Computed values

Task: estimate the r2SCAN with HSE06's shift result for a-Te-S-Sb (38 at.% S and 9 at.% Sb, balance Te) (remark: a learned potential made the glass).
Answer: n at 1550 nm 4.150

Q: What does r2SCAN with HSE06's shift give for a-Se-Sb-Ge (25 at.% Sb and 21 at.% Ge, balance Se) (remark: a learned potential made the glass)?
A: The n at 1550 nm is 3.279.

Q: What does r2SCAN with HSE06's shift give for a-As-Te-Sn (43 at.% Te and 7 at.% Sn, balance As) (remark: a learned potential made the glass)?
A: The n at 1550 nm is 4.603.